r²SCAN run on La4PdPt2 in C2/m finished: interband ε2 (0.5 eV) = 70, interband ε2 (0.75 eV) = 49, interband ε2 (1 eV) = 34, interband ε2 (1.25 eV) = 26, interband ε2 (1.5 eV) = 19, interband ε2 (2 eV) = 14